- rhombohedral Na₇Sb₆S₁₃ (R-3), element: Sb: r2SCAN+rVV10, calibrated isomer shift δ(¹²¹Sb) -6.24 mm/s